Simulation summary

formula, space group, system, functional, remark, surface energy γ [J/m²]
LiGaO2, I-42d, "(110) surface, 9.5 Å film", HISS, doubtful: it includes the strain energy of another functional's geometry, 1.44
AlB2-type CrB2, P6/mmm, "(10-11) surface, 7.7 Å film", PET-OMat-S (machine-learned potential), -, 1.40
Au4PtY5(110) surface, "P4/mmm, no. 123", 10.0 Å film, DFT-HSE06, doubtful: it includes the strain energy of another functional's geometry, 1.05
Ag5Au6Ge(001) surface, "Immm, no. 71", 12.2 Å film, PET-OMat-S (machine-learned potential), -, 0.86